Simulation summary

Within r2SCAN+rVV10, the band of the symmetric Si-C stretch of CH3 bonded to Si (one mode per cell) at the reacting site before the step O-H* + O-SiMe2(NMe2)* → (O)2SiMe2* + HNMe2 (earlier: SiMe2(NMe2)2 binds at O-H and loses NMe2 as HNMe2) on a-SiO2 surface at a coverage of 4.1 OH/nm² (cell covering 1.5 square nanometres) (remark: not checked against measurements; one small patch, and a learned potential made the glass; less sure, as it couples to atoms that were held) is found to have an IR intensity per cell with the field normal to the surface of 5.7 km/mol. The band of the skeletal bend at N bonded to two C and two Ru (mixed with the rock of CH3 bonded to N; symmetric Ru-N stretch of N bonded to two C and two Ru; the higher in wavenumber of 2 such; one mode per cell) at the reacting site after the step SiMe3* → SiMe2* + Me* (earlier: SiMe3(NMe2) dissociates at its bond to NMe2) on bare (0001)-oriented Ru (cell covering 1.0 square nanometres) was studied in r2SCAN+rVV10 (remark: not checked against measurements; the product may have lower forms), where its IR intensity per cell with the field normal to the surface equals 0.0 km/mol. Within r2SCAN+rVV10, the band of the bend of SiH bonded to three Si (8 modes per cell) at the reacting site after the step Si-H* + Hf(MeCp)2Me(OMe) → Si-Hf(MeCp)2(OMe)* + CH4 on (2×1)-reconstructed Si(100) surface with each dimer atom capped by a single H (cell covering 1.2 square nanometres) (remark: not checked against measurements; the product may have lower forms) is found to have an IR intensity per cell with the field normal to the surface of 1.5 km/mol. Within r2SCAN+rVV10, the band of the antisymmetric C-H stretch of CH3 bonded to N (the higher in wavenumber of 2 such; one mode per cell) at the reacting site before the step N-Hf(NH2)(NEtMe)2* + NH3 → N-Hf(NH2)2(NEtMe)* + HNEtMe (earlier: Hf(NEtMe)4 binds at N-H and loses NEtMe as HNEtMe, then NH3 replaces the grafted group's NEtMe with NH2, releasing HNEtMe) on (0001) surface of β-Si3N4 bearing 6.0 NH2 and 6.0 NH per square nanometer (cell covering 1.5 square nanometres) (remark: not checked against measurements) is found to have an IR intensity per cell with the field normal to the surface of 0.0 km/mol.